First-principles data

[GGA-PBEsol] Cs2MoOBr5 in I4mm, (100) surface, 11.2 Å film: E_vac − E_CBM = 4.89 eV
[HSE] (010)-oriented BaHOBr surface in Pnma, thickness t = 6.5 Å: E_vac − E_CBM = 1.34 eV
[HSE] (010)-oriented SrAu2SiSe4 surface in I222, thickness t = 7.7 Å: E_vac − E_CBM = 3.64 eV
[TASK] (010)-oriented Zn2SnSiN4 surface in Pmn21, thickness t = 11.2 Å: E_vac − E_CBM = 2.86 eV
[r2SCAN+rVV10] ZrS2 (zirconium disulfide), selenium replacing sulfur in a sheet, 5.56% Se-doped: E_vac − E_CBM = 5.25 eV
[LDA] (010)-oriented MgSnZn2O4 surface in Cm, thickness t = 8.4 Å: E_vac − E_CBM = 3.39 eV
[SOGGA] InPbClI2 in Cmcm, 2D sheet, 2 ML: E_vac − E_CBM = 3.20 eV
[r²SCAN] WSTe in P63mc, 2D sheet, 2 ML (remark: doubtful): E_vac − E_CBM = 3.02 eV